According to r2SCAN, the (0 1 0) face of Ca₃IrO₆ (P2₁/c) (O termination above O) has a height of occupied surface states above the valence-band maximum (VBM) of 0.51 eV and a mean in-plane tensile surface stress of -0.2 N/m.